[GAM] TiMo₂NbS₈ (space group Imm2), neutral O at an interstitial site, 24-atom supercell: electronic density of states near the Fermi level (within about 0.4 eV) = 0.230 states/eV per atom, spin polarization near E_F = 2.07 %, total spin moment per cell = 1.072 Bohr magnetons, maximum local spin moment = 0.275 Bohr magnetons
[OFR2] Ta₂TiPt₂Se₁₀ (space group P1), neutral Se interstitial, 30-atom supercell: electronic density of states near the Fermi level (within about 0.4 eV) = 0.329 states/eV per atom
[DFT-HSE06] Rh₂ZnPdBi₈ (space group I4/mmm) (remark: doubtful): electronic density of states near the Fermi level (within about 0.4 eV) = 0.285 states/eV per atom, ΔE_mix vs. P4/mmm RhPdBi₄ and P4/mmm RhZnBi₄ = -17.84 meV/atom
[DFT-PBEsol] Os₂B₃ (space group P6₃/mmc), Mo dopant on an Os site, 1/16 substitution: electronic density of states near the Fermi level (within about 0.4 eV) = 0.180 states/eV per atom
[DFT-PBEsol] PdNi₅PtGe₄ (space group P3m1), Al dopant on a Ge site (8-fold site), 1/12 substitution: electronic density of states near the Fermi level (within about 0.4 eV) = 0.537 states/eV per atom
[MS2] 2H-NbS2 (space group P63/mmc), Ge substituting for S, 25% Ge: electronic density of states near the Fermi level (within about 0.4 eV) = 0.503 states/eV per atom
[PBEsol+SOC] ZrFe₃B₂ (space group P6/mmm): electronic density of states near the Fermi level (within about 0.4 eV) = 0.836 states/eV per atom, maximum local spin moment = 0.909 Bohr magnetons, highest atom-resolved orbital moment m_L in absolute value = 0.041 Bohr magnetons
[DFT-HSE06] Zr₃Zn₃N (space group Fd-3m), Ta dopant on a Zr site, 1/12 substitution: electronic density of states near the Fermi level (within about 0.4 eV) = 0.504 states/eV per atom
[DFT (LDA)] YZr₁₁ (space group P6/mmm), neutral vacant Zr site (next to 2 Y and 10 Zr), 36-atom supercell: electronic density of states near the Fermi level (within about 0.4 eV) = 1.366 states/eV per atom
[vdW-DF2] Pd₂Ge (space group I4/mmm), Zn dopant on a Ge site, 1/8 substitution: electronic density of states near the Fermi level (within about 0.4 eV) = 0.432 states/eV per atom
[DFT-r2SCAN] GdTe₃, Se dopant on a Te site (6-fold site) in a sheet, 1/24 substitution: electronic density of states near the Fermi level (within about 0.4 eV) = 0.240 states/eV per atom, total spin moment per cell = 55.76 Bohr magnetons, maximum local spin moment = 7.081 Bohr magnetons
[DFT-r2SCAN] BaIrP (space group P2₁3), Sb dopant on a P site, 1/16 substitution: electronic density of states near the Fermi level (within about 0.4 eV) = 0.300 states/eV per atom
[N12] PdAl4Si (space group R-3m) (remark: doubtful): electronic density of states near the Fermi level (within about 0.4 eV) = 0.337 states/eV per atom
[DFT-HSE06] TaMo4CN4 (space group P3m1): electronic density of states near the Fermi level (within about 0.4 eV) = 0.321 states/eV per atom
[vdW-DF2] PtNi₇Ge₅Si₃ (space group Pm), Cu dopant on a Ni site (site 2 of 7), 1/14 substitution: electronic density of states near the Fermi level (within about 0.4 eV) = 0.324 states/eV per atom
[vdW-DF2] Sr₂Pd₃AgBi₄ (space group P-4m2), neutral O at an interstitial site, 30-atom supercell: electronic density of states near the Fermi level (within about 0.4 eV) = 0.431 states/eV per atom
[optB86b-vdW] Ti₂AgAl₃ (space group R-3m), neutral He at an interstitial site, 24-atom supercell: electronic density of states near the Fermi level (within about 0.4 eV) = 0.775 states/eV per atom, spin polarization near E_F = -3.97 %
[DFT-PBEsol] Ti₃IrO (space group Cmcm): electronic density of states near the Fermi level (within about 0.4 eV) = 0.674 states/eV per atom
[DFT-r2SCAN] Ca₅Bi₃O (space group Fmmm), Ge dopant on a Bi site (9-fold site), 1/12 substitution: electronic density of states near the Fermi level (within about 0.4 eV) = 0.152 states/eV per atom
[HSEsol] ZrNi4P2 (space group P42/mnm), neutral Zr vacancy, 28-atom cell: electronic density of states near the Fermi level (within about 0.4 eV) = 0.469 states/eV per atom
[DFT (LDA)] Zr₆CN₂ (space group P-31m), neutral vacant Zr site, 27-atom supercell: electronic density of states near the Fermi level (within about 0.4 eV) = 0.850 states/eV per atom
[vdW-DF2] ScNbRuRh (space group F-43m), neutral Sc on the Ru site, 32-atom supercell: electronic density of states near the Fermi level (within about 0.4 eV) = 0.881 states/eV per atom
[r2SCAN+SOC] Zr₆PtIn (space group Pm-3), neutral vacant In site, 32-atom supercell: electronic density of states near the Fermi level (within about 0.4 eV) = 1.050 states/eV per atom
[WC] Ba3LaSn2O9 (space group P-3m1), Ga substituting for Sn, 1 in 4: electronic density of states near the Fermi level (within about 0.4 eV) = 0.725 states/eV per atom